RhCu4Ag4 (I4/mmm) by r2SCAN+SOC (remark: doubtful: it includes the strain energy of another functional's geometry) => energy of mixing from RhCu8 and RhAg8 in the I4/mmm structure 112.0 meV/atom